Computed values

At the r2SCAN+rVV10//rev-vdW-DF2 level, SiH3N(CH3)2 adsorbed on Ru/Si-terminated CsCl-type RuSi(110) precovered with 3.1 PF3 per nm² (0.97 nm² cell) (remark: the same calculation in rev-vdW-DF2 missed its lab check on clean surfaces) shows a binding energy to the surface (negative if bound) of -1.72 eV.